Computed values

According to r²SCAN+rVV10, CsSmS2 (R-3m) (remark: 4f moments left out) has a magnetic moment of 0.0 μ_B/atom.

According to r²SCAN+rVV10, Sc5Sb4S (I4/mmm) has a magnetic moment of 0.0 μ_B/atom.

At the r²SCAN level, Rb3YF6 (I4/mmm) shows a magnetic moment of 0.0 μ_B/atom.

According to r²SCAN, Dy2Ni2Tl (Cmmm) (remark: 4f moments left out) has a magnetic moment of 0.0 μ_B/atom.

At the r²SCAN+rVV10 level, Ag2CdGeS4 (Pna2_1) shows a magnetic moment of 0.0 μ_B/atom.

At the r²SCANh level, Ca8Ti15SiO40 (Cm) shows a magnetic moment of 0.0 μ_B/atom.

According to r²SCAN, NiGeO3 (R-3) has a magnetic moment of 0.0 μ_B/atom.

According to r²SCAN+rVV10, Rb2SiSeS2 (P-1) has a magnetic moment of 0.0 μ_B/atom.

At the r²SCAN level, cubic perovskite RbPaO3 shows a magnetic moment of 0.0 μ_B/atom.

According to r²SCAN, MgRuB (Fddd) has a magnetic moment of 0.0 μ_B/atom.

According to r²SCAN, Bi5PS6 (C2/m) has a magnetic moment of 0.0 μ_B/atom.

At the r²SCAN+rVV10 level, Sc2Au2Sn (P4/mbm) shows a magnetic moment of 0.0 μ_B/atom.